Formula & Symmetry & Case & Method & Remark & Result \\
\hline
InTaS2Se2 & Pm & ε_biax = +1% in the (100) plane & PBE+D3(BJ) & - & energy relative to the unstrained cell 1.247 meV/atom; mean in-plane stress, positive in tension 0.901 GPa \\
MgV7O12 & P1 & - & PBE+U & - & formation energy -2.45 eV per atom \\
YSc2AlN4 & Cm & ε_biax = +0.75% in the (100) plane & r2SCAN & - & volume 11.8 Å³ per atom \\
molybdenum disulfide & - & 2D slab, uniaxial Δa/a0 = +1.5%, with a the shortest lattice vector & PBE & - & hole mass (harmonic mean over directions) 2.726 m_e; energy relative to the unstrained cell 2.245 meV/atom; uniaxial stress, positive in tension 1.737 N/m \\
Cs2CuScCl6 & P-3m1 & ε_biax = -1.5% in the (11-20) plane & B3LYP & - & computed band gap 3.80 eV \\
InScO3 & P63/mmc & using the InGaO3 cell parameters & SevenNet-0 (machine-learned potential) & - & lowest optical phonon at the zone centre (negative if imaginary) 57.68 cm⁻¹ \\
La2FeAlO6 & R-3 & ε_biax = -0.75% in the (0001) plane & PBE & not the ground state & volume 11.7 Å³ per atom \\
Ti2CoCu & P4/mmm & - & PBE & doubtful: it includes the strain energy of another functional's geometry & formation energy -0.20 eV per atom \\
Mn3Pd20P6 & Fm-3m & - & PBE & - & formation energy -0.44 eV per atom \\
Ba4Ti2PtO10 & Cmce & [010] axis strained uniaxially by +1% & PBEsol & doubtful & hole mass (harmonic mean over directions) 2.386 m_e \\
MnZnCo4S8 & F-43m & - & PBE & - & largest spin moment on one atom 3.790 μB \\
ZrWSiN & R3m & - & LDA & - & density 9.591 g/cm³; mean distance to the nearest neighbour 2.254 Å; lattice constant a 3.171 Å; lattice constant c 18.92 Å; mean distance from the W site to its 3 nearest neighbours 2.097 Å \\